Hf6Pb3C4 (P63/mmc) by r²SCAN => total magnetic moment per atom 0.00 Bohr magnetons per atom
PtVO$_4$ (I4$_1$md) by r2SCAN+rVV10 => total magnetic moment per atom 0.00 Bohr magnetons per atom
LiRh$_6$In$_5$ (Immm) by r²SCAN => total magnetic moment per atom 0.00 Bohr magnetons per atom
Ta$_4$AuC$_2$ (P6$_3$/mmc) by GGA-PBEsol => total magnetic moment per atom 0.00 Bohr magnetons per atom
Sr$_2$(SeO$_4$)$_2$·H$_2$O (P3$_1$21) by r²SCAN => total magnetic moment per atom 0.00 Bohr magnetons per atom
Pd3Te2 (Cmcm) by GGA-PBEsol => total magnetic moment per atom 0.00 Bohr magnetons per atom
Be$_3$TeSe$_2$ (P6$_1$) by r2SCAN+rVV10 => total magnetic moment per atom 0.00 Bohr magnetons per atom
LaCo$_2$Si$_2$ (P2$_1$/c) by r²SCAN => total magnetic moment per atom 0.00 Bohr magnetons per atom
Sc$_2$Zr$_{10}$Ga$_4$C$_7$Br (P6$_3$/mmc) by r²SCAN => total magnetic moment per atom 0.00 Bohr magnetons per atom
Ni$_3$Pd$_{13}$ (Amm2) by r²SCAN => total magnetic moment per atom 0.46 Bohr magnetons per atom
Mg$_2$InN (P6$_3$/mmc) by r²SCAN => total magnetic moment per atom 0.00 Bohr magnetons per atom
Ga$_5$O$_6$N (C2/m) by r2SCAN+rVV10 => total magnetic moment per atom 0.00 Bohr magnetons per atom